Computed values

Mo2Te3Se [P21/m] by the Wannier-Mott model (on r2SCAN's masses and permittivity) (remark: by the Wannier-Mott model) -> computed Eb of the optical-gap exciton 0.02 eV
tetradymite-type Sb₂Te₂Se [R-3m] by the Wannier-Mott model (on r2SCAN's masses and permittivity) (remark: by the Wannier-Mott model) -> computed Eb of the optical-gap exciton 0.00 eV
orthorhombic Sr₂Si [Pnma] by the Wannier-Mott model (on r2SCAN's masses and permittivity) (remark: by the Wannier-Mott model) -> computed Eb of the optical-gap exciton 0.01 eV
monoclinic In₅As₃S₃ [Cm] by the Wannier-Mott model (on r2SCAN's masses and permittivity) (remark: by the Wannier-Mott model) -> computed Eb of the optical-gap exciton 0.02 eV
monoclinic MgZn₂Se₃ [Cc] by the Wannier-Mott model (on r2SCAN's masses and permittivity) (remark: by the Wannier-Mott model) -> computed Eb of the optical-gap exciton 0.05 eV
orthorhombic HgZn₃Te₄ [Pmn2₁] by the Wannier-Mott model (on r2SCAN's masses and permittivity) (remark: by the Wannier-Mott model) -> computed Eb of the optical-gap exciton 0.01 eV
AgCdInS3 [I-42d] by the Wannier-Mott model (on r2SCAN's masses and permittivity) (remark: by the Wannier-Mott model) -> computed Eb of the optical-gap exciton 0.04 eV
monoclinic InGa₃N₄ [Cm] by the Wannier-Mott model (on r2SCAN's masses and permittivity) (remark: by the Wannier-Mott model) -> computed Eb of the optical-gap exciton 0.04 eV
cubic ZnTe [F-43m] by the Wannier-Mott model (on r2SCAN's masses and permittivity) (remark: by the Wannier-Mott model) -> computed Eb of the optical-gap exciton 0.02 eV
bixbyite In2O3 [Ia-3] by the Wannier-Mott model (on r2SCAN's masses and permittivity) (remark: by the Wannier-Mott model) -> computed Eb of the optical-gap exciton 0.14 eV
orthorhombic Cd₂BeO₃ [Cmc2₁] by the Wannier-Mott model (on r2SCAN's masses and permittivity) (remark: by the Wannier-Mott model) -> computed Eb of the optical-gap exciton 0.12 eV